Calculated properties

amorphous SiO₂ surface carrying 4.1 × 10¹⁴ OH/cm², band of the antisymmetric deformation of CH3 bonded to N (the lower in wavenumber of 2 such; 2 modes per cell) at the reacting site after the step O-H* + O-Hf(NEtMe)3* → (O)2Hf(NEtMe)2* + HNEtMe (earlier: Hf(NEtMe)4 binds at O-H and loses NEtMe as HNEtMe), 1.5 nm² cell | r2SCAN+rVV10 (remark: not checked against measurements; one small patch, and a learned potential made the glass; the product may have lower forms) | IR intensity per cell with the field normal to the surface 6.9 km/mol
gaseous Ti(NH2)(NMe2)2⁺, singlet, cation of: amidobis(dimethylamido)titanium | ωB97X-D3(BJ) | shortest central atom–ligand distance d(Ti–N) 1.827 Å | max. central atom-ligand distance d(Ti-N) 1.862 Å | N-Ti-N bond angle (min.) 119 degrees | ∠(N–Ti–N)_max 122 degrees
am-InGaZnO₄, Zn atom (neighbours O at 1.95, 1.96 and 2.01 Å; H at 1.64 Å; nearest metal Ga at 2.83 Å; 1.64 Å from the defect) at interstitial H (charge -1; as H on metal; nearest metals Zn at 1.7 Å, Ga at 1.7 Å, Ga at 3.1 Å, In at 3.4 Å and In at 3.4 Å) | r2SCAN ΔSCF (remark: not checked against measurements; a learned potential made the glass; usually not the lowest form at this charge; includes a lasting rearrangement of the glass; without the cell's charged background, about 0.2 eV higher per unit of positive charge) | XPS chemical shift ΔE_b of the Zn 2p level relative to its mean in the defect-free film 0.16 eV
copper dialuminide (CuAl₂) [I4/mcm, no. 140], V_Cu–O complex, O next to 4 Al | DFT (r2SCAN) (remark: not checked against measurements) | E_b of interstitial O to the vacancy (no ZPE, E_b > 0 for attraction) 0.12 eV | binding energy E_b between the vacancy and the O interstitial (zero-point vibrations included, positive if binding is favourable) 0.13 eV
amorphous Ga-Zn oxide (Ga:Zn = 1:5), O atom (bonded to 4 Zn at 1.93 to 1.96 Å), defect-free, quenched sample 2 | HSE06 on r2SCAN geometries (remark: such values missed their lab check; a learned potential made the glass) | NQCC C_Q for ¹⁷O -1.34 MHz
HfO₂(-111) (monoclinic, clean surface), surface Hf atom (bonded to 6 O, and to F of the adsorbate; 1.3 Å below the adsorbate-free surface's top heavy atom; one of 2 alike) beside intact adsorbed WF6, coverage 0.76 per nm² | r2SCAN ΔSCF on r2SCAN+rVV10 geometries (remark: its lab check passed, but had no case like this; its calibration, in a metal, may not carry over; at best metastable, as a reacted form is lower; less sure for a transition metal in a compound) | Hf 4f7/2 binding energy (referenced to the vacuum level of the adsorbate-free surface, calibrated to one measured line) 21.72 eV
titanium disilicide (TiSi₂) [Fddd, no. 70], Ir_Si center, with a the shortest axis and c the longest | DFT (r2SCAN) | relaxation volume in a 192-site supercell 4.1 Å3 | distance from the point-defect atom to the closest silicon atom 2.52 Å | Δr(Ir), displacement of the defect atom from the site centre 0.06 Å | Bader charge of the Ir defect atom -1.50 e
stepped 4H-SiC(000-1) surface with bilayer steps, H-terminated except at the reaction site, reaction CH3* + H* → CH4(g) (recombinative desorption) at an atom of a step's edge and the lower terrace's nearest (Si-CH3 and C-H), 2.62 nm² cell | transition-state theory on r2SCAN+rVV10 (remark: this method missed its lab check on barriers; a state with two lone dangling bonds may have a lower, spin-polarized form) | log10(k/s⁻¹) at 1100 °C 2.0 | log10(k/s⁻¹) at 1350 °C 3.8 | log10(k/s⁻¹) at 1600 °C 5.2